Relaxed structures from a DFT study of the reaction O-SiMe2Cl* + NH3 → O-SiMe2(NH2)* + HCl (co-reactant's ligand exchange; following O-H* + SiMe2Cl2 → O-SiMe2Cl* + HCl; the grafted Si is bonded to one O of the surface) on α-cristobalite SiO2(101) with 4.9 single silanols per nm²

They can include metastable forms, forms that only their symmetry keeps from distorting, and reference structures, such as a clean host or a free molecule. Many lattices were held, and may come from another functional. Learned potentials proposed many of the starting structures, and made any amorphous part.

A slab (2 C, 1 Cl, 24 H, 1 N, 64 O and 33 Si atoms), relaxed in r2SCAN+rVV10 with the first 40 atoms held:
125
Lattice="12.8567 0 0 -2.0524 12.6918 0 0 0 27.5" pbc="T T F"
H 7.08 2.814 6
H 3.353 5.987 6
H -0.375 9.16 6
H 8.755 12.333 6
H 1.73 0.184 6.474
H 10.859 3.357 6.474
H 7.132 6.53 6.474
H 3.405 9.703 6.474
O 5.86 1.102 7.332
O 2.133 4.275 7.332
O 11.262 7.448 7.332
O 7.535 10.621 7.332
Si 6.589 2.542 7.355
Si 2.862 5.715 7.355
Si -0.866 8.888 7.355
Si 8.264 12.061 7.355
Si 2.254 0.294 7.843
O 9.266 0.518 7.774
Si 11.383 3.467 7.843
O 5.539 3.691 7.774
Si 7.656 6.64 7.843
O 1.812 6.864 7.774
Si 3.929 9.813 7.843
O 10.942 10.037 7.774
O 0 2.816 7.898
O 9.129 5.989 7.898
O 5.402 9.162 7.898
O 1.675 12.335 7.898
Si 5.232 0.017 8.345
O 2.383 1.84 8.29
Si 1.505 3.19 8.345
O 11.512 5.013 8.29
Si 10.634 6.363 8.345
O 7.785 8.186 8.29
Si 6.907 9.536 8.345
O 4.058 11.358 8.29
O 7.806 2.577 8.414
O 4.078 5.75 8.414
O 0.351 8.923 8.414
O 9.48 12.096 8.414
Si 1.649 8.065 8.848
Si 10.773 11.238 8.845
Si 9.11 1.72 8.855
O 10.41 2.679 8.863
Si 5.378 4.892 8.856
O 6.68 5.849 8.863
O 2.952 9.02 8.869
O -0.772 12.183 8.87
O 5.234 0.641 9.831
O 1.552 3.829 9.824
O 10.698 7.014 9.816
O 6.906 10.164 9.838
O 1.437 7.477 10.338
O 10.502 10.655 10.326
O 8.963 1.151 10.359
O 5.2 4.316 10.354
O 0.219 2.065 11.23
O 9.277 5.29 11.178
Si 4.656 0.401 11.318
Si 0.933 3.519 11.276
Si 10.044 6.712 11.252
O 5.544 8.491 11.324
Si 6.323 9.911 11.323
O 1.855 11.649 11.344
O -0.143 4.673 11.635
O 9.009 7.893 11.61
O 3.615 1.575 11.692
Si 11.091 10.786 11.822
O 5.318 11.097 11.75
Si 9.489 1.354 11.882
Si 5.72 4.503 11.88
Si 1.963 7.621 11.858
O -0.289 10.128 11.851
O 3.442 7.008 12.023
O 10.965 0.735 12.102
O 7.202 3.893 12.067
O 9.605 2.919 12.271
Si 8.74 4.279 12.334
O 5.838 6.065 12.28
O 2.066 9.175 12.309
Si 1.201 10.54 12.309
O -1.598 12.327 12.275
O 5.875 0.463 12.365
Si 12.522 1.046 12.37
O 2.091 3.576 12.398
O 11.21 6.716 12.378
Si 4.96 7.416 12.389
O 7.537 9.915 12.394
Si -0.347 5.828 12.749
O 8.461 0.58 12.847
Si 3.413 2.732 12.82
O 4.698 3.715 12.848
O 0.946 6.804 12.819
Si 8.823 9.012 12.766
O 10.128 9.978 12.842
Si 5.118 12.296 12.823
O -0.091 1.716 13.837
O 8.93 5.022 13.778
O 1.17 11.139 13.816
O 4.982 8.031 13.895
H 0.827 1.717 14.154
H 9.815 4.95 14.164
O -0.693 5.161 14.195
H 8.67 7.331 14.221
O 8.539 8.289 14.193
O 3.059 2.113 14.268
H 5.841 8.285 14.253
O 4.856 11.677 14.296
H -0.319 4.29 14.373
H 3.782 1.732 14.822
H -0.614 8.786 14.936
H 4.517 12.369 14.918
H 1.038 8.17 14.978
H 3.348 10.397 15.279
Si 0.934 10.623 15.335
C 0.352 8.88 15.446
H -1.067 11.87 15.91
N 2.655 10.688 15.98
Cl 5.301 0.911 16.054
H 2.443 0.135 16.25
H 2.886 11.733 16.152
C -0.048 11.828 16.309
H 0.199 8.578 16.486
H 2.828 10.166 16.836
H -0.118 11.542 17.362

A slab (2 C, 1 Cl, 24 H, 1 N, 64 O and 33 Si atoms), relaxed in r2SCAN+rVV10 with the first 40 atoms held:
125
Lattice="12.8567 0 0 -2.0524 12.6918 0 0 0 27.5" pbc="T T F"
H 7.08 2.814 6
H 3.353 5.987 6
H -0.375 9.16 6
H 8.755 12.333 6
H 1.73 0.184 6.474
H 10.859 3.357 6.474
H 7.132 6.53 6.474
H 3.405 9.703 6.474
O 5.86 1.102 7.332
O 2.133 4.275 7.332
O 11.262 7.448 7.332
O 7.535 10.621 7.332
Si 6.589 2.542 7.355
Si 2.862 5.715 7.355
Si -0.866 8.888 7.355
Si 8.264 12.061 7.355
Si 2.254 0.294 7.843
O 9.266 0.518 7.774
Si 11.383 3.467 7.843
O 5.539 3.691 7.774
Si 7.656 6.64 7.843
O 1.812 6.864 7.774
Si 3.929 9.813 7.843
O 10.942 10.037 7.774
O 0 2.816 7.898
O 9.129 5.989 7.898
O 5.402 9.162 7.898
O 1.675 12.335 7.898
Si 5.232 0.017 8.345
O 2.383 1.84 8.29
Si 1.505 3.19 8.345
O 11.512 5.013 8.29
Si 10.634 6.363 8.345
O 7.785 8.186 8.29
Si 6.907 9.536 8.345
O 4.058 11.358 8.29
O 7.806 2.577 8.414
O 4.078 5.75 8.414
O 0.351 8.923 8.414
O 9.48 12.096 8.414
Si 1.649 8.066 8.843
Si 10.776 11.238 8.849
Si 9.11 1.721 8.855
O 10.41 2.679 8.864
Si 5.378 4.891 8.855
O 6.679 5.851 8.864
O 2.953 9.02 8.871
O -0.771 12.184 8.87
O 5.21 0.626 9.834
O 1.561 3.839 9.818
O 10.699 7.014 9.817
O 6.893 10.169 9.839
O 1.436 7.476 10.332
O 10.531 10.654 10.336
O 8.964 1.152 10.361
O 5.198 4.318 10.354
O 0.252 2.055 11.213
O 9.27 5.293 11.173
Si 4.662 0.419 11.337
Si 0.945 3.517 11.269
Si 10.045 6.71 11.253
O 5.532 8.506 11.332
Si 6.318 9.925 11.329
O 1.875 11.661 11.444
O -0.154 4.656 11.617
O 9.014 7.893 11.614
O 3.624 1.597 11.699
Si 1.961 7.605 11.849
Si 11.106 10.789 11.841
O 5.313 11.102 11.783
Si 9.509 1.36 11.878
Si 5.723 4.5 11.878
O -0.271 10.139 11.904
O 3.442 6.994 12.016
O 10.988 0.751 12.083
O 7.204 3.887 12.056
O 5.921 0.522 12.33
O 9.613 2.926 12.268
Si 8.739 4.278 12.33
O 5.855 6.07 12.267
O 2.08 9.152 12.325
O -1.589 12.33 12.29
Si 12.543 1.056 12.366
O 2.096 3.597 12.394
O 11.212 6.702 12.378
Si 4.96 7.403 12.368
O 7.538 9.92 12.39
Si 1.22 10.528 12.378
Si -0.35 5.803 12.74
Si 3.413 2.749 12.834
O 0.947 6.777 12.801
Si 8.822 9.016 12.764
O 10.127 9.976 12.844
Si 5.131 12.336 12.825
O 8.502 0.574 12.854
O 4.694 3.74 12.854
O -0.077 1.752 13.821
O 8.924 5.026 13.772
O 4.982 8.01 13.893
O 1.228 11.028 13.924
H 0.832 1.725 14.162
H 9.791 4.913 14.185
O -0.677 5.129 14.185
H 8.696 7.343 14.231
O 8.501 8.289 14.185
O 3.055 2.128 14.275
H -0.327 4.242 14.338
H 5.863 8.182 14.252
O 4.824 11.777 14.316
H 3.806 1.761 14.82
H 0.886 7.946 14.783
H 3.472 9.067 14.927
H 4.412 12.525 14.894
H 3.787 10.68 14.958
H -0.55 8.835 15.285
N 3.201 9.927 15.425
Si 1.384 10.312 15.377
C 0.517 8.691 15.49
Cl 5.452 1.093 15.826
H 3.559 9.843 16.376
H 0.599 8.277 16.499
H -0.06 11.708 16.715
H 1.6 12.354 16.708
C 1.001 11.44 16.763
H 1.172 10.953 17.728

A slab (2 C, 1 Cl, 24 H, 1 N, 64 O and 33 Si atoms), relaxed in r2SCAN+rVV10 with the first 40 atoms held:
125
Lattice="12.8567 0 0 -2.0524 12.6918 0 0 0 27.5" pbc="T T F"
H 7.08 2.814 6
H 3.353 5.987 6
H -0.375 9.16 6
H 8.755 12.333 6
H 1.73 0.184 6.474
H 10.859 3.357 6.474
H 7.132 6.53 6.474
H 3.405 9.703 6.474
O 5.86 1.102 7.332
O 2.133 4.275 7.332
O 11.262 7.448 7.332
O 7.535 10.621 7.332
Si 6.589 2.542 7.355
Si 2.862 5.715 7.355
Si -0.866 8.888 7.355
Si 8.264 12.061 7.355
Si 2.254 0.294 7.843
O 9.266 0.518 7.774
Si 11.383 3.467 7.843
O 5.539 3.691 7.774
Si 7.656 6.64 7.843
O 1.812 6.864 7.774
Si 3.929 9.813 7.843
O 10.942 10.037 7.774
O 0 2.816 7.898
O 9.129 5.989 7.898
O 5.402 9.162 7.898
O 1.675 12.335 7.898
Si 5.232 0.017 8.345
O 2.383 1.84 8.29
Si 1.505 3.19 8.345
O 11.512 5.013 8.29
Si 10.634 6.363 8.345
O 7.785 8.186 8.29
Si 6.907 9.536 8.345
O 4.058 11.358 8.29
O 7.806 2.577 8.414
O 4.078 5.75 8.414
O 0.351 8.923 8.414
O 9.48 12.096 8.414
Si 5.379 4.892 8.85
Si 1.649 8.065 8.848
Si 9.109 1.721 8.851
O 10.41 2.677 8.865
O 6.68 5.851 8.865
O 2.953 9.021 8.87
Si 10.776 11.237 8.851
O -0.772 12.187 8.869
O 5.234 0.63 9.838
O 1.552 3.822 9.828
O 10.691 7.015 9.816
O 6.89 10.178 9.835
O 5.2 4.303 10.342
O 1.446 7.468 10.336
O 10.533 10.655 10.338
O 8.945 1.148 10.351
O 0.2 2.066 11.227
O 9.272 5.292 11.182
Si 4.633 0.385 11.315
Si 0.921 3.516 11.277
Si 10.039 6.716 11.254
O 5.524 8.492 11.291
Si 6.301 9.914 11.315
O 1.814 11.648 11.342
O -0.148 4.676 11.632
O 9 7.894 11.614
O 3.612 1.582 11.681
Si 11.093 10.789 11.85
O 5.283 11.083 11.772
Si 9.477 1.351 11.87
Si 5.729 4.499 11.861
Si 1.964 7.621 11.858
O -0.29 10.137 11.938
O 3.443 7.004 12.042
O 10.945 0.718 12.079
O 7.205 3.879 12.057
O 5.856 6.064 12.242
O 9.607 2.914 12.263
Si 8.742 4.273 12.333
O 2.078 9.174 12.296
O -1.612 12.337 12.289
O 5.839 0.434 12.384
Si 12.496 1.046 12.364
O 2.076 3.564 12.407
O 11.205 6.72 12.377
Si 4.971 7.407 12.361
O 7.51 9.916 12.387
Si 1.214 10.546 12.362
Si -0.353 5.831 12.748
O 8.441 0.588 12.836
Si 3.416 2.743 12.801
O 4.695 3.731 12.832
O 0.943 6.802 12.813
Si 8.799 9.019 12.762
O 10.095 9.988 12.843
Si 5.107 12.302 12.829
O -0.154 1.737 13.827
O 8.927 5.007 13.78
O 5.055 8.02 13.869
O 1.293 11.127 13.864
H 0.736 1.67 14.201
H 9.809 4.929 14.173
O -0.705 5.157 14.189
H 5.941 8.182 14.219
O 8.463 8.297 14.181
O 3.112 2.127 14.269
H 8.695 7.362 14.254
H -0.333 4.285 14.366
O 4.924 11.834 14.372
H 4.241 11.135 14.682
H 3.878 1.822 14.782
H 0.682 8.18 14.817
H 3.527 9.204 14.877
H 6.476 0.43 15.178
Si 1.535 10.448 15.35
H -0.616 9.24 15.376
N 3.241 10.037 15.391
C 0.434 8.968 15.532
Cl 5.987 1.539 15.777
H 3.627 9.953 16.327
H 0.521 8.541 16.536
H 0.189 12.092 16.561
H 1.895 12.565 16.578
C 1.212 11.715 16.652
H 1.314 11.286 17.654

A slab (2 C, 1 Cl, 24 H, 1 N, 64 O and 33 Si atoms), relaxed in r2SCAN+rVV10 with the first 40 atoms held:
125
Lattice="12.8567 0 0 -2.0524 12.6918 0 0 0 27.5" pbc="T T F"
H 7.08 2.814 6
H 3.353 5.987 6
H -0.375 9.16 6
H 8.755 12.333 6
H 1.73 0.184 6.474
H 10.859 3.357 6.474
H 7.132 6.53 6.474
H 3.405 9.703 6.474
O 5.86 1.102 7.332
O 2.133 4.275 7.332
O 11.262 7.448 7.332
O 7.535 10.621 7.332
Si 6.589 2.542 7.355
Si 2.862 5.715 7.355
Si -0.866 8.888 7.355
Si 8.264 12.061 7.355
Si 2.254 0.294 7.843
O 9.266 0.518 7.774
Si 11.383 3.467 7.843
O 5.539 3.691 7.774
Si 7.656 6.64 7.843
O 1.812 6.864 7.774
Si 3.929 9.813 7.843
O 10.942 10.037 7.774
O 0 2.816 7.898
O 9.129 5.989 7.898
O 5.402 9.162 7.898
O 1.675 12.335 7.898
Si 5.232 0.017 8.345
O 2.383 1.84 8.29
Si 1.505 3.19 8.345
O 11.512 5.013 8.29
Si 10.634 6.363 8.345
O 7.785 8.186 8.29
Si 6.907 9.536 8.345
O 4.058 11.358 8.29
O 7.806 2.577 8.414
O 4.078 5.75 8.414
O 0.351 8.923 8.414
O 9.48 12.096 8.414
Si 9.106 1.721 8.847
Si 5.381 4.893 8.848
Si 10.774 11.237 8.849
O 10.41 2.673 8.866
O 6.68 5.852 8.865
Si 1.649 8.065 8.851
O 2.953 9.02 8.869
O -0.772 12.186 8.87
O 5.242 0.632 9.841
O 1.553 3.805 9.837
O 10.697 7.018 9.815
O 6.915 10.176 9.831
O 8.899 1.148 10.341
O 5.217 4.297 10.339
O 1.452 7.474 10.344
O 10.515 10.662 10.335
O 9.309 5.284 11.186
Si 4.649 0.386 11.323
O 0.197 2.089 11.29
Si 0.947 3.523 11.303
Si 10.057 6.717 11.258
O 5.529 8.506 11.292
Si 6.321 9.918 11.308
O 1.844 11.644 11.339
O -0.104 4.703 11.65
O 9.007 7.882 11.623
O 3.628 1.575 11.71
O 5.319 11.111 11.728
Si 9.477 1.335 11.842
Si 11.095 10.786 11.839
Si 5.757 4.508 11.852
Si 1.975 7.636 11.866
O -0.287 10.134 11.877
O 10.938 0.668 11.965
O 3.454 7.019 12.049
O 7.234 3.889 12.061
O 9.633 2.893 12.244
O 5.872 6.075 12.22
Si 8.777 4.259 12.33
O 2.081 9.19 12.305
Si 1.203 10.552 12.348
O -1.618 12.329 12.305
O 5.853 0.445 12.404
Si 12.463 1.025 12.363
O 2.118 3.582 12.416
O 11.224 6.732 12.38
Si 4.987 7.417 12.365
O 7.524 9.915 12.388
O 8.454 0.591 12.843
Si 3.45 2.753 12.817
O 4.736 3.734 12.828
Si -0.329 5.855 12.763
O 0.957 6.838 12.844
Si 8.811 9.014 12.765
O 10.113 9.975 12.842
Si 5.123 12.297 12.809
O 12.572 1.701 13.839
O 8.974 4.968 13.789
O 1.198 11.155 13.826
O 5.075 8.013 13.874
H 9.871 4.919 14.152
O -0.693 5.178 14.201
H 5.957 8.211 14.215
O 8.475 8.304 14.19
O 3.185 2.186 14.306
H 8.719 7.374 14.277
O 4.912 11.629 14.276
H -0.282 4.327 14.399
H 0.223 1.215 14.502
H 3.847 1.651 14.759
H 2.622 8.919 14.816
H 3.599 10.221 14.79
H 4.454 12.156 14.947
H -1.264 11.822 15.2
H 1.889 0.543 15.256
N 2.829 9.787 15.303
Si 1.062 11.057 15.469
H 0.448 8.646 15.713
C -0.386 12.259 15.694
H 3.197 9.531 16.215
C 0.351 9.545 16.33
Cl 2.508 12.386 16.41
H -0.706 9.686 16.565
H -0.631 12.399 16.752
H 0.877 9.345 17.27

A slab (2 C, 1 Cl, 24 H, 1 N, 64 O and 33 Si atoms), relaxed in r2SCAN+rVV10 with the first 40 atoms held:
125
Lattice="12.8567 0 0 -2.0524 12.6918 0 0 0 27.5" pbc="T T F"
H 7.08 2.814 6
H 3.353 5.987 6
H -0.375 9.16 6
H 8.755 12.333 6
H 1.73 0.184 6.474
H 10.859 3.357 6.474
H 7.132 6.53 6.474
H 3.405 9.703 6.474
O 5.86 1.102 7.332
O 2.133 4.275 7.332
O 11.262 7.448 7.332
O 7.535 10.621 7.332
Si 6.589 2.542 7.355
Si 2.862 5.715 7.355
Si -0.866 8.888 7.355
Si 8.264 12.061 7.355
Si 2.254 0.294 7.843
O 9.266 0.518 7.774
Si 11.383 3.467 7.843
O 5.539 3.691 7.774
Si 7.656 6.64 7.843
O 1.812 6.864 7.774
Si 3.929 9.813 7.843
O 10.942 10.037 7.774
O 0 2.816 7.898
O 9.129 5.989 7.898
O 5.402 9.162 7.898
O 1.675 12.335 7.898
Si 5.232 0.017 8.345
O 2.383 1.84 8.29
Si 1.505 3.19 8.345
O 11.512 5.013 8.29
Si 10.634 6.363 8.345
O 7.785 8.186 8.29
Si 6.907 9.536 8.345
O 4.058 11.358 8.29
O 7.806 2.577 8.414
O 4.078 5.75 8.414
O 0.351 8.923 8.414
O 9.48 12.096 8.414
Si 9.101 1.721 8.843
Si 5.38 4.888 8.844
Si 10.773 11.24 8.848
O 10.411 2.67 8.866
O 6.677 5.851 8.865
Si 1.654 8.067 8.861
O 2.954 9.023 8.866
O -0.772 12.186 8.871
O 5.245 0.608 9.85
O 1.566 3.818 9.831
O 10.701 7.018 9.815
O 6.905 10.183 9.827
O 8.854 1.149 10.325
O 5.212 4.238 10.311
O 10.512 10.68 10.342
O 1.497 7.52 10.381
O 0.163 2.126 11.249
O 9.264 5.32 11.186
Si 4.659 0.4 11.34
Si 0.938 3.548 11.288
Si 10.04 6.738 11.253
O 5.468 8.565 11.292
Si 6.276 9.972 11.299
O 1.803 11.679 11.39
O -0.102 4.741 11.617
O 9.014 7.932 11.597
O 3.643 1.616 11.67
O 5.302 11.185 11.697
Si 9.427 1.348 11.821
Si 5.739 4.496 11.818
O 10.888 0.66 11.901
Si 1.969 7.689 11.925
Si 11.047 10.838 11.856
O -0.336 10.194 11.954
O 7.213 3.887 12.071
O 5.858 6.082 12.066
O 9.628 2.913 12.191
O 3.45 7.101 12.186
Si 12.389 1.081 12.306
Si 8.759 4.267 12.317
O -1.68 12.387 12.32
O 5.829 0.443 12.446
O 2.086 3.571 12.424
O 11.198 6.739 12.385
Si 5.023 7.428 12.356
O 2.019 9.24 12.395
O 7.484 9.937 12.378
Si 1.157 10.61 12.407
Si 8.773 9.049 12.743
Si 3.439 2.761 12.801
O 4.7 3.78 12.822
Si -0.344 5.868 12.753
O 8.424 0.645 12.852
O 0.927 6.865 12.857
O 10.06 10.03 12.86
Si 5.116 12.306 12.878
O 12.45 1.86 13.74
O 8.972 4.959 13.783
O 5.348 7.901 13.877
O 1.141 11.233 13.898
H 9.876 4.908 14.129
H 6.283 8.054 14.092
O -0.699 5.148 14.172
H 8.736 7.392 14.247
O 8.42 8.299 14.151
O 3.191 2.139 14.276
H -0.324 4.268 14.305
O 5.041 11.727 14.351
H 12.336 1.329 14.534
H 3.905 1.657 14.706
H 4.45 10.969 14.686
H 2.788 9.497 14.848
H -1.82 11.821 14.933
H 1.273 0.578 15.141
H 4.257 8.89 15.192
H 0.475 8.776 15.262
N 3.658 9.699 15.329
Si 0.522 11.251 15.411
C -1.011 12.27 15.517
C 0.277 9.518 16.042
H 3.455 9.817 16.314
H -0.761 9.387 16.36
Cl 1.925 12.249 16.565
H -1.328 12.343 16.561
H 0.916 9.287 16.897

A slab (2 C, 1 Cl, 24 H, 1 N, 64 O and 33 Si atoms), relaxed in r2SCAN+rVV10 with the first 40 atoms held:
125
Lattice="12.8567 0 0 -2.0524 12.6918 0 0 0 27.5" pbc="T T F"
H 7.08 2.814 6
H 3.353 5.987 6
H -0.375 9.16 6
H 8.755 12.333 6
H 1.73 0.184 6.474
H 10.859 3.357 6.474
H 7.132 6.53 6.474
H 3.405 9.703 6.474
O 5.86 1.102 7.332
O 2.133 4.275 7.332
O 11.262 7.448 7.332
O 7.535 10.621 7.332
Si 6.589 2.542 7.355
Si 2.862 5.715 7.355
Si -0.866 8.888 7.355
Si 8.264 12.061 7.355
Si 2.254 0.294 7.843
O 9.266 0.518 7.774
Si 11.383 3.467 7.843
O 5.539 3.691 7.774
Si 7.656 6.64 7.843
O 1.812 6.864 7.774
Si 3.929 9.813 7.843
O 10.942 10.037 7.774
O 0 2.816 7.898
O 9.129 5.989 7.898
O 5.402 9.162 7.898
O 1.675 12.335 7.898
Si 5.232 0.017 8.345
O 2.383 1.84 8.29
Si 1.505 3.19 8.345
O 11.512 5.013 8.29
Si 10.634 6.363 8.345
O 7.785 8.186 8.29
Si 6.907 9.536 8.345
O 4.058 11.358 8.29
O 7.806 2.577 8.414
O 4.078 5.75 8.414
O 0.351 8.923 8.414
O 9.48 12.096 8.414
Si 1.644 8.062 8.849
Si 10.777 11.239 8.843
Si 9.11 1.722 8.852
O 10.41 2.677 8.864
Si 5.378 4.892 8.858
O 6.681 5.847 8.865
O 2.952 9.015 8.87
O -0.771 12.188 8.87
O 5.267 0.652 9.832
O 1.55 3.839 9.818
O 10.699 7.016 9.814
O 6.905 10.116 9.862
O 1.376 7.472 10.326
O 10.527 10.665 10.33
O 8.96 1.152 10.357
O 5.197 4.313 10.356
O 0.184 2.096 11.216
O 9.255 5.319 11.186
O 1.871 11.614 11.245
Si 4.654 0.369 11.296
Si 0.916 3.541 11.263
Si 10.042 6.731 11.25
O 5.526 8.492 11.426
Si 6.331 9.885 11.36
O -0.142 4.702 11.631
O 9.021 7.926 11.601
O 3.597 1.529 11.68
O 5.364 11.124 11.742
Si 1.955 7.603 11.831
Si -1.739 10.824 11.823
Si 9.481 1.376 11.877
Si 5.704 4.506 11.887
O 3.417 6.947 11.884
O -0.27 10.16 11.885
O 10.949 0.745 12.117
O 7.191 3.898 12.08
O 9.602 2.942 12.256
Si 8.728 4.298 12.335
O 5.796 6.052 12.319
O 2.085 9.162 12.261
Si 1.249 10.537 12.274
O -1.585 12.373 12.255
O 5.825 0.41 12.411
Si 12.507 1.073 12.36
O 2.087 3.574 12.377
O 11.202 6.73 12.378
Si 4.879 7.392 12.445
O 7.545 9.902 12.441
O 8.434 0.627 12.846
Si 3.394 2.711 12.774
O 4.696 3.662 12.837
Si -0.352 5.851 12.754
O 0.937 6.826 12.831
Si 8.87 9.036 12.769
O 10.137 10.041 12.839
Si 5.125 12.304 12.819
O 1.313 11.214 13.742
O -0.104 1.753 13.825
O 8.919 5.027 13.787
O 4.71 7.905 13.938
H 0.821 1.776 14.118
H 9.82 5.002 14.142
O 2.987 2.095 14.228
O -0.713 5.163 14.187
H 8.638 7.34 14.194
O 8.753 8.3 14.216
H -0.36 4.279 14.347
O 4.944 11.684 14.309
H 5.362 8.403 14.558
H 3.582 1.486 14.682
H 4.195 11.992 14.836
H 1.346 8.445 15.321
H 2.954 9.159 15.268
H 6.034 10.231 15.32
Si 1.192 10.874 15.328
H 7.222 9.082 15.401
H -1.192 10.371 15.408
N 6.235 9.263 15.562
H -0.913 12.104 15.629
C 1.964 9.254 15.727
C -0.545 11.109 15.896
Cl 2.349 12.4 16.215
H 6.041 9.132 16.548
H 2.054 9.101 16.805
H -0.64 10.984 16.977

A slab (2 C, 1 Cl, 24 H, 1 N, 64 O and 33 Si atoms), relaxed in r2SCAN+rVV10 with the first 40 atoms held:
125
Lattice="12.8567 0 0 -2.0524 12.6918 0 0 0 27.5" pbc="T T F"
H 7.08 2.814 6
H 3.353 5.987 6
H -0.375 9.16 6
H 8.755 12.333 6
H 1.73 0.184 6.474
H 10.859 3.357 6.474
H 7.132 6.53 6.474
H 3.405 9.703 6.474
O 5.86 1.102 7.332
O 2.133 4.275 7.332
O 11.262 7.448 7.332
O 7.535 10.621 7.332
Si 6.589 2.542 7.355
Si 2.862 5.715 7.355
Si -0.866 8.888 7.355
Si 8.264 12.061 7.355
Si 2.254 0.294 7.843
O 9.266 0.518 7.774
Si 11.383 3.467 7.843
O 5.539 3.691 7.774
Si 7.656 6.64 7.843
O 1.812 6.864 7.774
Si 3.929 9.813 7.843
O 10.942 10.037 7.774
O 0 2.816 7.898
O 9.129 5.989 7.898
O 5.402 9.162 7.898
O 1.675 12.335 7.898
Si 5.232 0.017 8.345
O 2.383 1.84 8.29
Si 1.505 3.19 8.345
O 11.512 5.013 8.29
Si 10.634 6.363 8.345
O 7.785 8.186 8.29
Si 6.907 9.536 8.345
O 4.058 11.358 8.29
O 7.806 2.577 8.414
O 4.078 5.75 8.414
O 0.351 8.923 8.414
O 9.48 12.096 8.414
Si 1.645 8.065 8.849
Si 10.776 11.239 8.844
Si 9.108 1.718 8.859
O 10.409 2.676 8.865
Si 5.378 4.895 8.86
O 6.684 5.846 8.866
O 2.954 9.015 8.869
O -0.773 12.189 8.869
O 5.254 0.63 9.844
O 1.536 3.838 9.818
O 10.666 7.008 9.822
O 6.969 10.149 9.831
O 1.39 7.49 10.337
O 10.534 10.657 10.329
O 8.942 1.152 10.365
O 5.185 4.362 10.377
O 0.146 2.109 11.224
O 9.264 5.291 11.221
Si 4.643 0.359 11.316
Si 0.892 3.548 11.261
Si 10.018 6.723 11.266
O 5.492 8.5 11.257
Si 6.303 9.905 11.275
O 1.791 11.637 11.268
O -0.157 4.722 11.623
O 8.975 7.9 11.631
O 5.306 11.132 11.576
O 3.627 1.561 11.694
Si 11.076 10.827 11.839
Si 9.427 1.337 11.903
Si 5.672 4.55 11.915
Si 1.927 7.643 11.853
O 3.402 7.012 11.963
O -0.317 10.157 11.966
O 10.914 0.745 12.136
O 7.153 3.945 12.115
O 9.517 2.9 12.311
O 2.054 9.196 12.297
Si 1.202 10.57 12.328
O -1.626 12.38 12.258
O 5.803 0.336 12.438
Si 12.471 1.082 12.368
O 2.065 3.584 12.369
Si 8.702 4.29 12.374
O 5.762 6.101 12.37
O 11.188 6.748 12.384
Si 4.902 7.469 12.366
O 7.461 9.892 12.411
Si 3.376 2.732 12.786
Si -0.369 5.862 12.754
O 0.917 6.842 12.838
Si 8.793 9.042 12.764
O 10.052 10.058 12.825
Si 5.093 12.188 12.798
O 8.403 0.528 12.853
O 4.653 3.72 12.861
O -0.131 1.757 13.833
O 8.896 5.02 13.823
O 4.99 8.148 13.839
O 1.295 11.243 13.79
H 4.784 9.092 13.909
H 0.797 1.787 14.12
O 2.943 2.124 14.229
H 9.801 5.03 14.166
O -0.726 5.165 14.183
O 8.639 8.371 14.238
O 4.879 11.388 14.173
H -0.378 4.279 14.338
H 8.463 7.421 14.261
H 3.5 1.492 14.705
H 5.66 11.092 14.762
H 1.692 8.559 15.334
H 7.247 9.621 15.311
H -1.19 10.067 15.253
Si 1.097 10.939 15.381
H -1.191 11.826 15.435
H 3.103 9.577 15.669
N 6.788 10.424 15.74
C -0.708 10.904 15.771
C 2.041 9.438 15.886
H 7.52 11.079 15.997
Cl 1.936 12.579 16.35
H 6.364 10.102 16.603
H -0.89 10.792 16.843
H 1.93 9.236 16.955
